With r2SCAN, we obtain for AuCu3-type UTl3 a R(450 nm) of 61 %, a R(550 nm) of 69 %, a R(633 nm) of 72 % and a R(650 nm) of 72 %.
With r2SCAN+rVV10, we obtain for the strontium gold nitride Sr4AuN2 (Cmcm) a R(450 nm) of 33 %, a R(550 nm) of 32 %, a R(633 nm) of 36 % and a R(650 nm) of 35 %.
Calculations on MgPd3Au3 (P63/m) with r2SCAN yield a R(450 nm) of 54 %, a R(550 nm) of 59 %, a R(633 nm) of 62 % and a R(650 nm) of 63 %.
Calculations on the V-W-Cr compound V5W5Cr2 (C2/m) with r2SCAN yield a R(450 nm) of 56 %, a R(550 nm) of 58 %, a R(633 nm) of 58 % and a R(650 nm) of 58 %.
Calculations on the Mg-Cu-Ga compound MgCuGa5 (P4/mmm) with r2SCAN yield a R(450 nm) of 84 %, a R(550 nm) of 78 %, a R(633 nm) of 79 % and a R(650 nm) of 80 %.
With r2SCAN, we obtain for the yttrium indium carbide Y9In3C2 (P-3m1) a R(450 nm) of 48 %, a R(550 nm) of 44 %, a R(633 nm) of 47 % and a R(650 nm) of 47 %.
Calculations on the La-Mg-Ag-Al compound LaMgAg2Al2 (P-3m1) with r2SCAN yield a R(450 nm) of 54 %, a R(550 nm) of 52 %, a R(633 nm) of 47 % and a R(650 nm) of 47 %.
With r2SCAN, we obtain for the barium calcium bismuth oxide Ba2CaBiO5 (Cmc2_1) a R(450 nm) of 13 %, a R(550 nm) of 12 %, a R(633 nm) of 10 % and a R(650 nm) of 10 %.
With r2SCAN, we obtain for the La-Au-In compound LaAuIn4 (Cmcm) a R(450 nm) of 63 %, a R(550 nm) of 63 %, a R(633 nm) of 64 % and a R(650 nm) of 64 %.
Calculations on Zr4AlPN2 (P-6m2) with r2SCAN yield a R(450 nm) of 58 %, a R(550 nm) of 53 %, a R(633 nm) of 52 % and a R(650 nm) of 52 %.
Calculations on the lanthanum palladium arsenide LaPd6As4 (P-6m2) with r2SCAN yield a R(450 nm) of 43 %, a R(550 nm) of 43 %, a R(633 nm) of 48 % and a R(650 nm) of 50 %.
Calculations on the Cu-Au-Al compound CuAu6Al (Cmmm) with r2SCAN yield a R(450 nm) of 52 %, a R(550 nm) of 66 %, a R(633 nm) of 71 % and a R(650 nm) of 73 %.
With r2SCAN+rVV10, we obtain for the barium platinum bismuth antimonide BaPtBiSb (Cmcm) a R(450 nm) of 41 %, a R(550 nm) of 44 %, a R(633 nm) of 49 % and a R(650 nm) of 49 %.
With r2SCAN, we obtain for the hafnium tungsten antimonide Hf6WSb2 (P-62m) a R(450 nm) of 51 %, a R(550 nm) of 53 %, a R(633 nm) of 54 % and a R(650 nm) of 55 %.
With r2SCAN, we obtain for the Nb-V-Mo compound NbV2Mo6 (P-1) a R(450 nm) of 57 %, a R(550 nm) of 60 %, a R(633 nm) of 61 % and a R(650 nm) of 62 %.
With r2SCAN, we obtain for WNi2Ir (Pmmn) a R(450 nm) of 63 %, a R(550 nm) of 62 %, a R(633 nm) of 61 % and a R(650 nm) of 61 %.
Calculations on SrMgAgZn (R3m) with r2SCAN yield a R(450 nm) of 46 %, a R(550 nm) of 67 %, a R(633 nm) of 68 % and a R(650 nm) of 68 %.
Calculations on Pu2Ti2O5Se2 (I4/mmm) with r2SCAN yield a R(450 nm) of 23 %, a R(550 nm) of 20 %, a R(633 nm) of 21 % and a R(650 nm) of 21 %.
With r2SCAN, we obtain for the Sr-Mg-Pd compound Sr2Mg2Pd (C2/c) a R(450 nm) of 52 %, a R(550 nm) of 64 %, a R(633 nm) of 70 % and a R(650 nm) of 70 %.
With r2SCAN, we obtain for Ta5Ga (Cmmm) a R(450 nm) of 51 %, a R(550 nm) of 56 %, a R(633 nm) of 58 % and a R(650 nm) of 58 %.
Calculations on CuZnSn (F-43m) with r2SCAN yield a R(450 nm) of 78 %, a R(550 nm) of 59 %, a R(633 nm) of 46 % and a R(650 nm) of 49 %.
Calculations on EuPd3 (Pm-3m) with r2SCAN yield a R(450 nm) of 38 %, a R(550 nm) of 41 %, a R(633 nm) of 47 % and a R(650 nm) of 48 %.
With r2SCAN, we obtain for the Zr-Rh-In compound ZrRhIn5 (P4/mmm) a R(450 nm) of 53 %, a R(550 nm) of 52 %, a R(633 nm) of 52 % and a R(650 nm) of 52 %.
With r2SCAN, we obtain for TbPtIn (P-62m) a R(450 nm) of 50 %, a R(550 nm) of 50 %, a R(633 nm) of 49 % and a R(650 nm) of 49 %.